Computed values

Pt5FeZn4 [P4/mmm]; PET-OMat-S (machine-learned potential); modulus of rigidity (Hill average): 65.90 GPa; VRH-averaged elastic modulus E: 175.8 GPa; c11: 285.1 GPa; c12: 102.3 GPa; c13: 148.6 GPa; c33: 221.0 GPa
MnPd2 [Cmcm]; r²SCAN (remark: not the ground state); E_form: -0.39 eV/atom
Nb4O5 [P42/nmc], +2.4% biaxial (100) strain at constant perpendicular cell length; PET-MAD-S 1.6 (machine-learned potential); E_strained − E_unstrained: 21.67 meV atom⁻¹; mean in-plane stress (negative in compression): 11.67 GPa
TiCo4Pt [F-43m], -1.5% (111) biaxial strain; r2SCAN+rVV10 (remark: doubtful); calculated energy band gap: 0.00 eV
Pt5Si3 [Pbam]; r2SCAN+SOC; E_form: -0.50 eV/atom
HfZrSiGe [P21/m]; optB88-vdW; DOS within ~0.2 eV of EF: 0.326 states/eV per atom
MoV2N [P4/nmm]; OFR2; calculated energy band gap: 0.00 eV
carbon diselenide [Pna21]; mBEEF (remark: doubtful: it includes the strain energy of another functional's geometry); E_form: 0.68 eV/atom